First-principles data

formula & theory & result \\
\hline
Fm-3m K2SnCl6(100) on I4/mmm Ba4As2O(001) & r²SCAN+rVV10 & work of separation W$_{sep}$ 0.93 J m⁻²; shortest interatomic distance across the interface 2.98 angstrom; interface dipole -0.14 eV \\
ZrO$_2$ (100) [P4$_2$/nmc] with a Sr$_2$PdO$_3$ (001) [Immm] overlayer & r²SCAN+rVV10 with HSE06 band edges & valence band discontinuity ΔE$_v$ (positive if higher in Sr$_2$PdO$_3$) 0.95 eV; conduction band discontinuity ΔE$_c$ (positive if higher in Sr$_2$PdO$_3$) -2.72 eV \\